* tetragonal TiRb$_{2}$BrI$_{5}$ [I4mm, no. 107], neutral Ti vacancy, vs. pure elements, 36 atoms/cell: PET-OMat-S (machine-learned potential) (remark: doubtful: the cell's symmetry or starting geometry may have kept it from a lower structure) formation energy E$_{f}$ 4.65 eV
* tetragonal InCuAuPt [I-4m2, no. 119]: BEEF-vdW density of states within about 0.4 eV of the Fermi energy 0.312 states/eV per atom
* tetragonal Al$_{2}$AgTi [P4mm, no. 99], neutral Al vacancy (next to 4 Ag and 8 Al), supercell size: 32 atoms: r2SCAN+D3(BJ)-ATM density of states within about 0.4 eV of the Fermi energy 0.520 states/eV per atom
* monoclinic Ga$_{2}$In$_{6}$TeSe$_{7}$ [Cm, no. 8], two-dimensional (2D) nanosheet, layer count 2: rVV10 (remark: doubtful) ionization energy 5.45 eV
* NaCaCoH6 [F-43m], neutral Ca vacancy, 36-atom cell, from the pure elements: DFT (LDA) (remark: doubtful: it includes the strain energy of another functional's geometry) formation energy E$_{f}$ 7.47 eV
* Ti3Nb2Ru5 [P2/m], (110) surface, 8.4 Å film: DFT (PBEsol) surface energy γ 2.87 J/m^2
* monoclinic Hf$_{4}$Se$_{5}$Te$_{3}$ [Pm, no. 6], two-dimensional (2D) nanosheet, layer count 2: r2SCAN+D3(BJ) ionization energy 5.16 eV
* orthorhombic CuCo$_{5}$ [Pmn2$_{1}$, no. 31], Fe dopant on a Co site (next to 10 Co and 2 Cu), 10% Fe substitution: DFT (PBEsol) cell parameter a 2.472 Å, b lattice parameter 12.06 Å, lattice parameter c 4.268 Å, average distance from the dopant site to its 12 nearest neighbors 2.475 Å, per-atom volume change ΔV/V$_{0}$ 0.621 %
* hexagonal Ti$_{4}$SiC$_{2}$S [P-6m2, no. 187], (11-20) facet, 6.2 Å thin film: DFT (r2SCAN) mean NN distance 2.135 Å, film thickness t from the outermost nuclear positions 5.637 Å, closest atom–atom distance 2.007 Å
* Mg5Ni [P-62m], Co substituting for Ni, 1 in 6: DFT (PBEsol) substitution energy E$_{sub}$ 0.80 eV
* SrNiCu2 [R-3m]: MACE-MPA-0 (machine-learned potential) elastic stiffness constant C$_{44}$ 14.87 GPa, Hill-averaged Poisson ratio 0.283, aggregate compressional wave velocity V$_{P}$ 4.013 km s⁻¹, shear sound speed (polycrystalline) 2.208 km s⁻¹, Debye characteristic temperature from elastic data 270.5 K
* wakefieldite (VYO$_{4}$), Ir dopant on a vanadium site, sublattice concentration 1/6: hybrid DFT (HSE06) calculated largest energy gap near the Fermi level 2.127 eV, calculated energy gap between occupied and unoccupied states 2.127 eV [measured: undoped VYO4 (I41/amd): band gap = 3.8 eV]
* monoclinic PtSn$_{2}$S$_{4}$Se$_{2}$ [Cm, no. 8], two-dimensional (2D) nanosheet, 1 ML: r2SCAN-L (remark: doubtful) CBM depth below vacuum 4.82 eV
* tetragonal Zn$_{2}$RuY [I4/mmm, no. 139], (100) facet, 4.0 Å thin film: PBEsol+DMFT max. long-lived d moment (PM state) 0.109 μ_B, max. d-shell μ$_{inst}$ 1.400 μ_B, quasiparticle mass enhancement 1.087
* trigonal FeSrO$_{6}$I [P312, no. 149], (11-20) facet, 7.8 Å thin film: r2SCAN+rVV10 (remark: not the ground state) net spin moment 0.41 μB/atom
* tetragonal AlLa$_{5}$Mg$_{4}$ [P4/mmm, no. 123], neutral Mg-on-Al antisite defect, supercell size: 40 atoms: DFT (r2SCAN) density of states within about 0.4 eV of the Fermi energy 0.940 states/eV per atom